| formula | symmetry | method | remark | result | experiment |
|---|---|---|---|---|---|
| Ga7As4Sb3 | R3 | PET-OMAD-S (machine-learned potential) | - | G_VRH 34.10 GPa; Hill Young's modulus E_H 84.90 GPa; elastic constant C11 107.5 GPa; elastic constant C12 32.74 GPa; elastic constant C13 25.84 GPa; elastic constant C33 115.5 GPa | - |
| KIn2Ga | F-43m | PBEsol | - | G_VRH 2.81 GPa; Hill Young's modulus E_H 8.18 GPa; highest zone-center phonon frequency of the computed cell 170.9 cm-1; Poisson's ratio ν_H in the Hill approximation 0.456 | - |
| ScBi2SbTe6 | Cm | PET-MAD-S 1.6+D3(BJ) (machine-learned potential) | - | G_VRH 18.37 GPa; Hill Young's modulus E_H 45.85 GPa; Poisson's ratio ν_H in the Hill approximation 0.248 | - |
| TaTi2Si3C6 | P3m1 | PET-OMAD-S (machine-learned potential) | - | G_VRH 83.77 GPa; Hill Young's modulus E_H 219.0 GPa; elastic constant C11 341.2 GPa; elastic constant C12 108.1 GPa; elastic constant C13 106.4 GPa; elastic constant C33 380.9 GPa | - |
| ordered Mg0.6Cd0.2Hg0.2S0.2Se0.8 | Pm | PET-OMAD-S (machine-learned potential) | - | G_VRH 13.28 GPa; Hill Young's modulus E_H 36.54 GPa; highest zone-center phonon frequency of the computed cell 350.3 cm-1; formation energy referenced to the R3m phases of Cd4HgSSe4 and Mg4HgSSe4 2.706 meV atom⁻¹; Poisson's ratio ν_H in the Hill approximation 0.375; longitudinal wave speed c_L in a polycrystal 3.792 km/s | - |
| HfZr2Si3N8 | P1 | PET-OMat-S (machine-learned potential) | - | G_VRH 74.19 GPa; Hill Young's modulus E_H 191.6 GPa; highest zone-center phonon frequency of the computed cell 894.0 cm-1; formation energy referenced to the R3 phases of Hf3Si3N8 and Zr3Si3N8 0.246 meV atom⁻¹; Poisson's ratio ν_H in the Hill approximation 0.291; longitudinal wave speed c_L in a polycrystal 6.754 km/s | - |
| ordered In0.6Al0.4P | Imm2 | GFN1-xTB (tight binding) | - | G_VRH 30.06 GPa; Hill Young's modulus E_H 78.69 GPa; Poisson's ratio ν_H in the Hill approximation 0.309; empirically predicted hardness H_V 4.539 GPa; longitudinal wave speed c_L in a polycrystal 5.344 km/s; v_t (polycrystal) 2.810 km/s | - |
| Ga6P5N | Cm | PBEsol | - | G_VRH 53.45 GPa; Hill Young's modulus E_H 132.5 GPa; highest zone-center phonon frequency of the computed cell 627.1 cm-1; formation energy referenced to the R-3m phases of GaP and GaN 19.90 meV atom⁻¹ | - |
| ordered Cd0.5Hg0.5S0.75Se0.25 | Pmm2 | LDA | - | G_VRH 16.41 GPa; Hill Young's modulus E_H 45.27 GPa; Poisson's ratio ν_H in the Hill approximation 0.379; longitudinal wave speed c_L in a polycrystal 3.586 km/s; v_t (polycrystal) 1.582 km/s; Debye temperature from elastic wave velocities 181.0 K | - |
| Cu4Al3 | R-3m | MACE-MPA-0 (machine-learned potential) | - | G_VRH 36.99 GPa; Hill Young's modulus E_H 99.23 GPa; elastic constant C11 161.4 GPa; elastic constant C12 88.83 GPa; elastic constant C13 72.39 GPa; elastic constant C33 150.5 GPa | - |
| In3Al2As2Sb3 | R3m | PET-MAD-S 1.6 (machine-learned potential) | - | G_VRH 24.74 GPa; Hill Young's modulus E_H 63.81 GPa; elastic constant C11 85.75 GPa; elastic constant C12 33.13 GPa; elastic constant C13 29.16 GPa; elastic constant C33 100.5 GPa | - |
| PdNiSi2 | Pmm2 | SevenNet-l3i5 (machine-learned potential) | doubtful: it relaxed to a cell whose proportions differ from the given one's by over 8% | G_VRH 37.52 GPa; Hill Young's modulus E_H 105.2 GPa; Poisson's ratio ν_H in the Hill approximation 0.402; longitudinal wave speed c_L in a polycrystal 5.675 km/s; v_t (polycrystal) 2.296 km/s; Debye temperature from elastic wave velocities 330.0 K | - |
| IrPtRh4Co6 | P1 | PET-OMat-S (machine-learned potential) | - | G_VRH 94.76 GPa; Hill Young's modulus E_H 236.7 GPa; highest zone-center phonon frequency of the computed cell 256.3 cm-1; formation energy referenced to the Cm phases of IrRh2Co3 and PtRh2Co3 4.732 meV atom⁻¹; Poisson's ratio ν_H in the Hill approximation 0.249; longitudinal wave speed c_L in a polycrystal 4.781 km/s | - |
| Ga2Al3P2As3 | Cm | PBE | - | G_VRH 43.39 GPa; Hill Young's modulus E_H 108.1 GPa | - |
| SnBiSbTe4 | R3m | LDA | - | G_VRH 26.68 GPa; Hill Young's modulus E_H 65.96 GPa; elastic constant C11 85.00 GPa; elastic constant C12 20.79 GPa; elastic constant C13 29.00 GPa; elastic constant C33 53.18 GPa | - |
| NiCoIrSi6 | Imm2 | MACE-MPA-0 (machine-learned potential) | - | G_VRH 45.35 GPa; Hill Young's modulus E_H 125.0 GPa; highest zone-center phonon frequency of the computed cell 381.8 cm-1; formation energy referenced to the Immm phases of NiCo2Si6 and NiIr2Si6 8.054 meV atom⁻¹ | - |
| RuIr2NiSi8 | Cmmm | PET-OMat-S (machine-learned potential) | - | G_VRH 43.93 GPa; Hill Young's modulus E_H 121.0 GPa; highest zone-center phonon frequency of the computed cell 380.8 cm-1; Poisson's ratio ν_H in the Hill approximation 0.378; longitudinal wave speed c_L in a polycrystal 5.617 km/s; v_t (polycrystal) 2.489 km/s | - |
| Ti3CN2 | P21/m | GFN1-xTB (tight binding) | - | G_VRH 114.1 GPa; Hill Young's modulus E_H 296.0 GPa; Poisson's ratio ν_H in the Hill approximation 0.298 | - |
| Mg3ZnSi4N8 | P1 | PET-OMAD-S (machine-learned potential) | - | G_VRH 104.0 GPa; Hill Young's modulus E_H 260.9 GPa; highest zone-center phonon frequency of the computed cell 932.3 cm-1; formation energy referenced to the Pna21 phases of ZnSiN2 and MgSiN2 -1.289 meV atom⁻¹; Poisson's ratio ν_H in the Hill approximation 0.255; longitudinal wave speed c_L in a polycrystal 9.418 km/s | - |
| WMo2Si6 | C222 | PBEsol | doubtful | G_VRH 157.8 GPa; Hill Young's modulus E_H 382.7 GPa; Poisson's ratio ν_H in the Hill approximation 0.212; longitudinal wave speed c_L in a polycrystal 7.584 km/s; v_t (polycrystal) 4.582 km/s; Debye temperature from elastic wave velocities 635.6 K | - |
| ordered InAs0.25P0.75 | P-43m | GFN1-xTB (tight binding) | - | G_VRH 22.73 GPa; Hill Young's modulus E_H 60.90 GPa; elastic constant C11 83.95 GPa; elastic constant C12 53.10 GPa; elastic constant C44 29.47 GPa; Poisson's ratio ν_H in the Hill approximation 0.340 | - |
| ordered SnS0.75Se1.25 | Pm | PET-OMAD-S+D3(BJ) (machine-learned potential) | - | G_VRH 21.94 GPa; Hill Young's modulus E_H 56.28 GPa; Poisson's ratio ν_H in the Hill approximation 0.282 | - |
| ordered PbS0.8Se0.2 | Immm | PET-OMat-S (machine-learned potential) | - | G_VRH 25.06 GPa; Hill Young's modulus E_H 64.28 GPa; Poisson's ratio ν_H in the Hill approximation 0.282; longitudinal wave speed c_L in a polycrystal 3.328 km/s; v_t (polycrystal) 1.833 km/s; Debye temperature from elastic wave velocities 201.1 K | - |
| HfZrGe2O8 | I-4 | SevenNet-0 (machine-learned potential) | - | G_VRH 79.61 GPa; Hill Young's modulus E_H 211.8 GPa; highest zone-center phonon frequency of the computed cell 725.0 cm-1; formation energy referenced to the I41/a phases of HfGeO4 and ZrGeO4 0.339 meV atom⁻¹; Poisson's ratio ν_H in the Hill approximation 0.331; longitudinal wave speed c_L in a polycrystal 6.688 km/s | - |
| Cu2GaAlO4 | P-6m2 | MACE-MPA-0 (machine-learned potential) | - | G_VRH 63.99 GPa; Hill Young's modulus E_H 168.2 GPa; elastic constant C11 232.4 GPa; elastic constant C12 79.18 GPa; elastic constant C13 86.78 GPa; elastic constant C33 442.8 GPa | - |
| CoNi2 | P-3m1 | PET-OMat-S (machine-learned potential) | - | G_VRH 98.06 GPa; Hill Young's modulus E_H 251.8 GPa; elastic constant C11 357.1 GPa; elastic constant C12 130.3 GPa; elastic constant C13 98.95 GPa; elastic constant C33 379.4 GPa | - |
| TaV4 | C2/m | PET-OMAD-S (machine-learned potential) | - | G_VRH 22.12 GPa; Hill Young's modulus E_H 63.54 GPa; Poisson's ratio ν_H in the Hill approximation 0.436; longitudinal wave speed c_L in a polycrystal 4.628 km/s; v_t (polycrystal) 1.553 km/s; Debye temperature from elastic wave velocities 218.6 K | - |
| ordered Hf0.5Zr0.5Si | P21/m | PET-OMat-S (machine-learned potential) | - | G_VRH 88.81 GPa; Hill Young's modulus E_H 220.9 GPa | - |
| rhombohedral LN | R3c | MACE-MPA-0+D3(BJ) (machine-learned potential) | - | G_VRH 51.74 GPa; Hill Young's modulus E_H 133.0 GPa; elastic constant C11 185.7 GPa; elastic constant C12 62.42 GPa; elastic constant C13 59.14 GPa; elastic constant C33 195.5 GPa | shear modulus = 68 GPa, Young's modulus = 170 GPa, C11 = 203 GPa (single crystal, constant field), C12 = 55 GPa (single crystal, 298 K), C13 = 75 GPa (single crystal, constant field), C33 = 241.3 GPa (single crystal, congruent composition) |
| ordered HgS0.2Te0.8 | Imm2 | PET-OMAD-S (machine-learned potential) | - | G_VRH 12.58 GPa; Hill Young's modulus E_H 34.31 GPa; Poisson's ratio ν_H in the Hill approximation 0.364; longitudinal wave speed c_L in a polycrystal 2.730 km/s; v_t (polycrystal) 1.263 km/s; Debye temperature from elastic wave velocities 132.7 K | - |
| AgCuSn | I4/mmm | PET-MAD-S 1.6 (machine-learned potential) | - | G_VRH 14.39 GPa; Hill Young's modulus E_H 40.68 GPa; elastic constant C11 104.6 GPa; elastic constant C12 49.23 GPa; elastic constant C13 68.99 GPa; elastic constant C33 140.6 GPa | - |
| Nb4Ag3Al6Si3 | Pmm2 | PET-OMat-S (machine-learned potential) | - | G_VRH 68.06 GPa; Hill Young's modulus E_H 172.6 GPa; highest zone-center phonon frequency of the computed cell 408.6 cm-1 | - |